Computed values

formula  space group  case  method  remark  result
Hdmap adsorbed on Al/Cu-terminated η2-CuAl(001) (axes b < c < a)  -  Hdmap: 1-dimethylamino-2-propanol  rev-vdW-DF2  -  shortest bond from adsorbate O to surface Al 1.98 Å; shortest bond from adsorbate N to surface Al 2.30 Å; C-C bond length within the adsorbate 1.52 Å; C-O bond length within the adsorbate 1.46 Å; longest C-N bond length within the adsorbate 1.49 Å
gaseous MgH  -  name: magnesium monohydride  binary-encounter-Bethe (BEB) theory on G0W0 levels//ωB97X-D3(BJ)  not checked against measurements  total electron-impact ionization cross section at 8 eV 0.287 Å²; total electron-impact ionization cross section at 10 eV 0.915 Å²; total electron-impact ionization cross section at 12 eV 1.76 Å²; total electron-impact ionization cross section at 15 eV 2.83 Å²; total electron-impact ionization cross section at 20 eV 3.90 Å²; total electron-impact ionization cross section at 30 eV 4.68 Å²
F2 on clean Cu(100)  -  coverage 0.99 per nm², reacted: split into 2 × F (on Cu), 1 F-F bond opened  r²SCAN+rVV10  this method missed its lab check  reactive adsorption energy from the gas (negative if exothermic) -6.71 eV
β-Si3N4(0001) with 6.0 NH2 and 6.0 NH per nm²  -  band of the Si-N stretch of NH2 bonded to Hf and Si (4 modes per cell) at the reacting site after the step N-HfCl3* + NH3 → N-HfCl2(NH2)* + HCl (earlier: HfCl4 binds at N-H and loses Cl as HCl), 1.5 nm² cell  r²SCAN+rVV10  not checked against measurements; the product may have lower forms; less sure, as it couples to atoms that were held  infrared intensity (per cell, field normal to the surface) 94 km/mol
the reaction Cu(dmap)2(g) + [AlI3]2(g) + 3 H2(g) → CuAl2(s) + Hdmap(g) + CH3N(CH3)CH2C(CH3)O(g) + 6 HI(g)  -  Hdmap: 1-dimethylamino-2-propanol, dmap: 1-dimethylamino-2-propoxide  r²SCAN+rVV10//rev-vdW-DF2  this method missed its lab check, putting depositions too far uphill  electronic reaction energy 6.00 eV; reaction free energy with each gas at 1 bar (200 °C) 3.22 eV; reaction free energy with each gas at 1 bar (300 °C) 2.70 eV; reaction free energy with each gas at 1 bar (400 °C) 2.19 eV
clean (100) surface of TiN  -  one impact of a neutral 35 eV Ar atom, normally incident on a substrate at 0 K, aimed 0.1 Å off the center of the widest hollow among the outermost atoms, along a line 1.40 and 1.58 Å from two top-layer nitrogen atoms, depths from the outermost substrate atom, negative on the vacuum side  r²SCAN molecular dynamics  one trajectory, not a mean  kinetic energy of the projectile (at 29.8 fs) 8.23 eV; kinetic energy of the projectile (at 52.6 fs) 0.32 eV; kinetic energy of the projectile (at 117.1 fs) 2.21 eV; kinetic energy of the projectile (at 147.1 fs) 5.89 eV; kinetic energy of the projectile (at 170.1 fs) 6.83 eV; kinetic energy of the projectile (at 192.6 fs) 6.86 eV
gas-phase proton-transfer reaction Ti(CH3O)2I2 + CH3OH → Ti(CH3O)3I + HI  -  -  PBE0-D3(BJ)//ωB97X-D3(BJ)  the same calculation in ωB97M-V missed its lab check on activation energies; the saddle lies below the separated products  activation enthalpy at 298 K (from separated reactants, singlet path) -8.7 kJ/mol
reactant complex of the gas-phase protolysis Pt(CH3)2(cod) + CH3CH2OH → Pt(CH3CH2O)(CH3)(cod) + CH4  -  singlet; cod: 1,5-cyclooctadiene  ωB97X-D3(BJ)  -  entropy at 298 K and 1 bar relative to the separated reactants -154.1 J/(mol K); total Hirshfeld charge on the first reactant's atoms 0.05 e
Zn adatom at a close-packed Al(100) step  -  -  PBEsol  the same calculation in r2SCAN+rVV10 missed its lab check on barriers  hopping barrier on the upper terrace 0.636 eV; hopping barrier along the step's foot 0.372 eV; barrier for descending the step by a hop, from its upper edge 0.720 eV; Ehrlich-Schwoebel barrier by a hop (descent saddle less terrace saddle) 0.076 eV; barrier for descending the step by exchange, from its upper edge 0.536 eV; Ehrlich-Schwoebel barrier by exchange (descent saddle less terrace saddle) -0.108 eV
amorphous ternary oxide containing gallium and zinc in a mole ratio of 5 to 1  -  O atom (bonded to 3 Ga at 1.86 to 1.90 Å) (the 3rd highest in coupling of 3 such), defect-free, melt-quenched sample 7  LAK on r²SCAN geometries  such values missed their lab check; a learned potential made the glass  quadrupole coupling C_Q of ¹⁷O 5.19 MHz
Cl-doped 2H-MoSe2 (P63/mmc, 6.25% of Se sites substituted, 2.0×10²¹ cm⁻³)  -  bulk layered material, dopants in the neutral charge state, periodically repeated, pristine-host r2SCAN+rVV10 cell, 3m point symmetry at the dopant site, without SOC  r²SCAN on r²SCAN+rVV10 geometries  not checked against measurements; another form is close in energy, and other methods may prefer it  Fermi level above the conduction band edge (undoped host with as many electrons in rigid bands) 0.228 eV; density of states at the Fermi level (undoped host with as many electrons in rigid bands) 2e+22 per eV per cm³
amorphous ternary oxide containing indium and gallium in a mole ratio of 2 to 1  -  O atom (bonded to 3 In; 3.27 Å from the defect) at an O vacancy (charge 0; the missing O was bonded to 1 In and 2 Ga; nearest metals Ga at 1.7 Å, Ga at 2.0 Å, In at 2.4 Å, In at 2.9 Å and Ga at 3.7 Å)  LAK on r²SCAN geometries  such values missed their lab check; a learned potential made the glass; it may ionize in a larger cell  quadrupole coupling C_Q of ¹⁷O 5.19 MHz
Cu2O  Pn-3m  diffusion of interstitial Ni, path: the lowest for long-range travel, charge 0  PBEsol  a rival form or path lies close; not checked against measurements  lowest principal value of the saddle's elastic dipole less the ground state's orientation average (positive if it expands the crystal) -2.3 eV; middle principal value of the saddle's elastic dipole less the ground state's orientation average (positive if it expands the crystal) -0.8 eV; highest principal value of the saddle's elastic dipole less the ground state's orientation average (positive if it expands the crystal) 2.9 eV
bare bixbyite In2O3(111)  -  surface In atom (bonded to 5 O, and to F of the adsorbate; 1.2 Å below the adsorbate-free surface's top heavy atom; one of 2 alike) beside reacted WF6 (split into F5W (on In and O) and F (on In)), coverage 0.56 per nm²  HSE06 ΔSCF on r²SCAN+rVV10 geometries  its lab check passed, but had no case like this; its calibration, in a metal, may not carry over; other products may be lower  core-level In 3d5/2 binding energy (from the vacuum level of the adsorbate-free surface, calibrated to one measured line) 449.61 eV
HF-covered rutile GeO2(110) (3.7 HF/nm², initially bare)  -  lateral cell area of 1.07 nm²  HSE06//r²SCAN+rVV10  sensitive to the slab's thickness  highest occupied level of the slab's upper half (relative to vacuum) -9.05 eV; lowest unoccupied level of the slab's upper half (relative to vacuum) -4.62 eV
NbC  Fm-3m  Re migration by the vacancy mechanism, on Nb's site, paired with a vacancy of Nb  optB86b-vdW on r²SCAN geometries  not checked against measurements; activation energies built on it missed their lab check  migration barrier (in all three dimensions) 4.59 eV; top of the highest hop in which the guest moves (above the lowest guest-vacancy pair) 3.83 eV
the reaction Ru(EtCp)(dmpd)* + O* → Ru(CH3C(CH)CHC(CH2)CH3)(EtCp)* + OH* on Ru(10-15) precovered with 5.9 O per nm²  -  1.69 nm² cell, dmpd: 2,4-dimethylpentadienyl  RPBE//rev-vdW-DF2  the barrier may be far too high, as the path may not begin at the reactant's lowest pose; the layer rearranges into a higher form than its reference, and a lower one may exist; the search may have missed a lower arrangement of the layer; the clean surface's cell may differ in width; it binds differently on the clean surface  energy of the transition state less that on the clean surface, both relative to the gas 3.97 eV
Si–H bond-breaking reaction of the model silicon cluster Si(SiH3)3-H with HF2⁻ in water  -  1 extra explicit H2O, etchant concentration 1 mol/L, stepwise via adduct  LC-ωPBE-D3(BJ)/SMD//B3LYP-D4  this method missed its lab check; the change with temperature is unreliable; rough, as its top isn't a saddle; with so few waters the barrier may be far off  log10 of the Eyring rate per bond in s⁻¹ (80 °C, 1 mol/L of etchant) -2.6
w-AlN  -  V_Al-Ga_Al associate, total spin moment of 2 μB in the -1 charge state and 1 μB in the -2 charge state  HISS  such values missed their lab check  emission width at 0 K (electron capture at charge -1) 0.59 eV; emission width at 0 K (hole capture at charge -2) 0.57 eV
zinc-blende GaAs  -  Zn_Ga-Ga_As associate, charge 0, spin 1/2, about Cs symmetry, nucleus: Ga with 3 As at 2.42 to 2.47 Å and 1 Ga at 2.50 Å, 2.5 Å from the atom with the most spin, mean of 2 alike  HSE06  probably depends on the cell's size; the isotropic part lacks core polarization  principal ⁶⁹Ga hyperfine value (smallest in size) 129 MHz; principal ⁶⁹Ga hyperfine value (middle in size) 132 MHz; principal ⁶⁹Ga hyperfine value (largest in size) 258 MHz
bare AlSb(110) surface  -  reaction Al(CH3)3(g) → Al(CH3)2* + CH3* (dissociative adsorption; Al(CH3)2 goes to the Sb atom and CH3 to the Al atom) at two bonded surface atoms (bare Al and bare Sb), 1.61 nm² slab cell  HSE06-D3(BJ)//r²SCAN+rVV10  not checked against measurements  adsorption energy before reaction (negative if bound) -1.39 eV; reaction energy (from the separated reactants to the product) -1.66 eV
baddeleyite (ZrO2)  -  Y_Zr-Sc_Zr associate, charge -1, spin 1/2, about C1 symmetry, nucleus: Y with 7 O at 2.16 to 2.36 Å, part of the defect, 2.36 Å from the atom with the most spin  r²SCAN on HSE06 geometries  this charge is never the stable one; the isotropic part lacks core polarization  isotropic ⁸⁹Y hyperfine coupling a 3.69 MHz; axial ⁸⁹Y hyperfine coupling b (A∥ = a + 2b) 0.14 MHz
added Na atom in a-SiN:H (H content 20 at.%)  -  charge: +1, configurational average over supercells  r²SCAN  the glass is a bond-switching model  strain energy of the glass (at the transition state of migration) 0.64 eV
non-crystalline In–Ga–Zn oxide with [In]:[Ga]:[Zn] = 1:1:4  -  H atom (neighbours Ga at 1.68 Å (which has 3 O), Zn at 1.75 Å (3 O); nearest O at 2.78 and 2.83 Å) at an O vacancy holding one H (charge 0; as H on metal; the missing O was bonded to 1 Ga and 2 Zn; nearest metals Ga at 1.9 Å, Zn at 2.0 Å, Zn at 2.3 Å, In at 2.8 Å and Zn at 3.5 Å)  HSE06 on r²SCAN geometries  not checked against measurements; a learned potential made the glass; it may ionize in a larger cell; this form is never the stable one in HSE06  isotropic ¹H hyperfine coupling 47.4 MHz; principal ¹H hyperfine value (smallest in size) 44.1 MHz; principal ¹H hyperfine value (middle in size) 44.6 MHz; principal ¹H hyperfine value (largest in size) 53.4 MHz